1. the Σ13 (31-40)[0001] symmetric tilt grain boundary in hcp Hf: PBEsol+SOC + Landauer transport (remark: the same calculation in r2SCAN missed its lab check; may depend on the cell's size) Sharvin-corrected specific resistance 3.36 fΩ m², average electron reflection coefficient 62.9 %, Landauer–Büttiker conductance per unit area 0.1869 ×10¹⁵ S/m²
2. Σ = 5 (210)/[001] symmetric tilt grain boundary of FCC Al: LAK + Landauer transport (remark: the same calculation in r2SCAN missed its lab check) Sharvin-corrected specific resistance 0.449 fΩ m², average electron reflection coefficient 38.3 %, Landauer–Büttiker conductance per unit area 0.8541 ×10¹⁵ S/m²
3. Σ33 (118)[1-10] symmetric tilt grain boundary in bcc Mo: PBEsol + Landauer transport (remark: the same calculation in r2SCAN missed its lab check; may not be converged) Sharvin-corrected specific resistance 0.694 fΩ m², average electron reflection coefficient 47.0 %, Landauer–Büttiker conductance per unit area 0.6776 ×10¹⁵ S/m²
4. Σ29 (520)[001] symmetric tilt grain boundary in CsCl-type RhAl: r2SCAN + Landauer transport (remark: this method missed its lab check on pure metals' clean boundaries; may not be converged) Sharvin-corrected specific resistance 4.21 fΩ m², average electron reflection coefficient 65.2 %, Landauer–Büttiker conductance per unit area 0.1551 ×10¹⁵ S/m²